As2 B3 Ga1 Sb2 (space group Cm), ε_[010] = +1%, uniaxial by DFT-HSE06 => calculated E_gap 0.48 eV
Ni1 Y1 Zn4 (space group R3m), cell parameters taken from YPdZn4 by WC => calculated E_gap 0.00 eV
Bi1 Ca2 Li1 O1 (space group P4/mmm) by DFT-HSE06 => calculated E_gap 0.96 eV
β-bismuth arsenate by DD-r²SCANH => calculated E_gap 5.11 eV
Bi1 Br3 Sr3 (space group Pm-3m) by DFT-HSE06 => calculated E_gap 2.23 eV
C3 N6 Sc2 (space group C2/m) by B3PW91 => calculated E_gap 3.27 eV
Pb1 Sn1 Te3 Zn1 (space group Imm2) by DFT-r2SCAN => calculated E_gap 0.00 eV
Cu2 Ge1 Mg1 Te4 (space group I-42m) by B1WC => calculated E_gap 0.93 eV